DFT results

MgCdZnHgTe4 [Pmm2], -2% uniaxial strain parallel to [010] | PET-MAD-S 1.6 (machine-learned potential) | energy relative to the unstrained cell: 1.884 meV/atom | uniaxial stress, positive in tension: -0.910 GPa
C8H6Se2 [P21/c], at 3 GPa | HSE06+D3(BJ) | volume: 10.2 Å³ per atom
Ir2Ni2Ge3Si [Pm], (010) biaxial strain, ε∥ = +3%, ε⊥ = 0 | DFT-r2SCAN | mean distance to the nearest neighbour: 2.435 Å | shortest distance from Si to its first shell of neighbours: 2.397 Å | longest distance from Si to its first shell of neighbours: 2.542 Å
Zr2SOH2Br2 [Pm], +2.4% shear deformation between [100] and [010] | HSE06+D3 | calculated smallest direct gap: 3.577 eV | energy relative to the unstrained cell: 2.229 meV/atom | shear stress: 1.717 GPa
Zr3NbMg2C2 [P-6m2] | PBEsol+DMFT | largest lasting moment of a d shell in the paramagnet: 0.091 μB | largest instantaneous moment of a d shell: 1.727 μB | mass enhancement of the quasiparticles: 1.016
Ir2Rh3Ag [P3m1], +1.5% uniaxial strain parallel to [0001] | SCAN+rVV10 | volume: 14.1 Å³ per atom
SbAl2NAs2 [Imm2] | LAK (remark: doubtful: it includes the strain energy of another functional's geometry) | energy of formation: -0.09 eV per atom
β-ZrSi, uniaxial [001] strain of -3%, laterally clamped | OFR2 | density of states within about 0.2 eV of the Fermi level: 0.259 states/eV per atom | mean Fermi velocity: 5.154 10⁵ m/s
NbPt2 [Immm] | WC | calculated band gap: 0.00 eV
Pb3SnHgTe5 [R3m] | PET-OMat-S (machine-learned potential) | volume: 33.7 Å³ per atom
TaTiNbMo5 [I4mm] | PET-OMat-S (machine-learned potential) | lowest optical phonon at the zone centre (negative if imaginary): 120.9 cm⁻¹
CaRhAs [P4_2/mmc] | SevenNet-l3i5 (machine-learned potential) | lowest optical phonon at the zone centre (negative if imaginary): -92.96 cm⁻¹